First-principles data

Mo at the Σ9 (221)[1-10] symmetric tilt grain boundary in fcc Cu, substituting for Cu, 1.3 solute atoms per nm² by LDA (remark: the functionals differ on the solute's moment) → magnetic moment of the Mo solute 0.00 μ_B